Simulation summary

HSE12s predicts that CaPdSn [P2₁/c] has an average DOS within approximately ±0.4 eV of the Fermi level of 0.328 states/eV per atom.
AM05 predicts that Sb₉Se₄S₂ [P-1] has an average DOS within approximately ±0.4 eV of the Fermi level of 0.334 states/eV per atom.
LDA predicts that Ti₉Al₃C₂N [P-3m1] ((10-10)-plane biaxial strain: -1.2%) has an average DOS within approximately ±0.4 eV of the Fermi level of 0.784 states/eV per atom.
MS1 gives CaHgGe [Pnma] an average DOS within approximately ±0.4 eV of the Fermi level of 0.267 states/eV per atom.
GGA-PBEsol predicts that CdMnOS [Pmmn] (90° spiral magnetic order) has an average DOS within approximately ±0.4 eV of the Fermi level of 0.409 states/eV per atom and a largest atomic spin magnetic moment of 3.853 Bohr magnetons.
GGA-PBEsol gives manganese germanium nitride [R-3m] (remark: not the ground state) an average DOS within approximately ±0.4 eV of the Fermi level of 0.522 states/eV per atom and a largest atomic spin magnetic moment of 2.388 Bohr magnetons. As measured, MnGeN2 (Pna21) has an ordered moment of 3.5 μB (for Mn, 298 K).
r²SCAN gives ZrAuIn [P-42m] an average DOS within approximately ±0.4 eV of the Fermi level of 0.516 states/eV per atom and an energy relative to the F-43m ordering of 253.7 meV per atom.
mBEEF gives HfZr₂NbSe₈ [I4/mmm] an average DOS within approximately ±0.4 eV of the Fermi level of 0.575 states/eV per atom.
BEEF-vdW predicts that magnesium silicide [Pnma] (uniaxial strain ε = +0.8% along [001]) has an average DOS within approximately ±0.4 eV of the Fermi level of 0.220 states/eV per atom, a strain-induced change in total energy of 0.498 meV per atom and a longitudinal stress in uniaxial tension (+) or compression (−) of 0.864 GPa.
r²SCAN gives La8IrRuZn6 [Cmmm] (at 1 GPa) an average DOS within approximately ±0.4 eV of the Fermi level of 0.703 states/eV per atom.
r2SCAN+SOC predicts that vanadium monoxide [R-3m] (initialized in the C2/m phase) has an average DOS within approximately ±0.4 eV of the Fermi level of 0.646 states/eV per atom and a structural energy difference relative to the R-3m form of 0.06 meV per atom.
BEEF-vdW gives VAu₂ [Cmcm] (uniaxial strain ε = -4.5% along [100]) an average DOS within approximately ±0.4 eV of the Fermi level of 0.856 states/eV per atom and a largest atomic spin magnetic moment of 1.896 Bohr magnetons.
GGA-PBEsol predicts that NbW₂Mo₈ [C2/m] ((001)-plane biaxial strain: -1.2%) has an average DOS within approximately ±0.4 eV of the Fermi level of 0.557 states/eV per atom, a strain-induced change in total energy of 6.591 meV per atom and a ⟨σ∥⟩ (tension positive) of -5.350 GPa.
HSE06 gives TaCoSe5 [Cmcm] an average DOS within approximately ±0.4 eV of the Fermi level of 0.333 states/eV per atom.
HSE06 gives Hf₄Ta₄MnRu₇ [P-43m] an average DOS within approximately ±0.4 eV of the Fermi level of 0.447 states/eV per atom.
BEEF-vdW predicts that Pt₆CoSi₇ [P4/mmm] has an average DOS within approximately ±0.4 eV of the Fermi level of 0.447 states/eV per atom.
GGA-PBEsol gives Hg₃Sn₃Se₄Te₂ [C2/m] an average DOS within approximately ±0.4 eV of the Fermi level of 0.305 states/eV per atom.
r²SCAN gives Ti₃ZrC₃ [Cmcm] (fixed Ti₃VC₃ cell) an average DOS within approximately ±0.4 eV of the Fermi level of 0.364 states/eV per atom, a Voigt–Reuss–Hill shear modulus of 163.4 GPa, a polycrystalline Young's modulus (Hill) of 412.8 GPa, a Hill-averaged Poisson ratio of 0.263, a longitudinal sound velocity vl (polycrystalline) of 9.389 km/s and a polycrystalline transverse sound velocity of 5.321 km/s.
WC predicts that CoGe₄ [P3₁21] has an average DOS within approximately ±0.4 eV of the Fermi level of 0.263 states/eV per atom.
mBEEF predicts that VPt₂SSe₅ [P3m1] (FM state) has an average DOS within approximately ±0.4 eV of the Fermi level of 0.330 states/eV per atom, a spin polarization near the Fermi level of 56.40 % and a largest atomic spin magnetic moment of 1.827 Bohr magnetons.
r²SCAN gives Ba3MnSb2O6 [P-3m1] (at 9 GPa) an average DOS within approximately ±0.4 eV of the Fermi level of 0.154 states/eV per atom, a spin polarization near the Fermi level of 31.35 % and a largest atomic spin magnetic moment of 4.251 Bohr magnetons.
GGA-PBEsol gives Ta₆Al₇ [R-3m] (uniaxial strain ε = -2% along [11-20]) an average DOS within approximately ±0.4 eV of the Fermi level of 0.581 states/eV per atom, a strain-induced change in total energy of 5.519 meV per atom and a longitudinal stress in uniaxial tension (+) or compression (−) of -5.674 GPa.
LDA predicts that Cd₂N [Pbcn] has an average DOS within approximately ±0.4 eV of the Fermi level of 0.370 states/eV per atom.
GGA-PBEsol predicts that FeCo3Ni3 [P63/m] has an average DOS within approximately ±0.4 eV of the Fermi level of 0.806 states/eV per atom, a spin polarization near the Fermi level of -48.63 % and a largest atomic spin magnetic moment of 2.605 Bohr magnetons.
r2SCAN+rVV10 predicts that TaNb₂MoS₈ [P-6m2] has an average DOS within approximately ±0.4 eV of the Fermi level of 0.507 states/eV per atom.
rev-vdW-DF2 gives Ge₈SiC₇ [P3m1] ((0001)-plane biaxial strain: -0.8%) an average DOS within approximately ±0.4 eV of the Fermi level of 0.248 states/eV per atom, a strain-induced change in total energy of 1.460 meV per atom and a ⟨σ∥⟩ (tension positive) of -2.252 GPa.
r²SCAN predicts that ordered Ta₀.₅Nb₀.₅WCo₄ [P3m1] has an average DOS within approximately ±0.4 eV of the Fermi level of 1.393 states/eV per atom.
r2SCAN+rVV10 gives URuB₄ [Cmmm] (ε = +3% along [001], all other strain components zero) an average DOS within approximately ±0.4 eV of the Fermi level of 0.878 states/eV per atom, a strain-induced change in total energy of 12.11 meV per atom and a longitudinal stress in uniaxial tension (+) or compression (−) of 12.33 GPa.
HSEsol gives Al2BN2As [P3m1] (on the lattice of Al2BN2P) an average DOS within approximately ±0.4 eV of the Fermi level of 0.110 states/eV per atom.
GGA-PBEsol predicts that NbWMn4 [P-3m1] (+1% biaxial strain in the (0001) plane) (remark: doubtful: the average over energy may be far from the value at the Fermi level itself, and can even change the other way) has an average DOS within approximately ±0.4 eV of the Fermi level of 1.392 states/eV per atom.
GGA-PBEsol predicts that Magnéli phase Ti₉O₁₇ ((010)-plane biaxial strain: -1%) has an average DOS within approximately ±0.4 eV of the Fermi level of 0.477 states/eV per atom, a strain-induced change in total energy of 2.274 meV per atom and a ⟨σ∥⟩ (tension positive) of -3.680 GPa.
GGA-PBEsol gives Ti₂CrPt₉ [P4/mmm] ((110)-plane biaxial strain: -2%) an average DOS within approximately ±0.4 eV of the Fermi level of 0.687 states/eV per atom, a spin polarization near the Fermi level of 44.81 %, a largest atomic spin magnetic moment of 2.975 Bohr magnetons, a strain-induced change in total energy of 18.02 meV per atom and a ⟨σ∥⟩ (tension positive) of -9.771 GPa.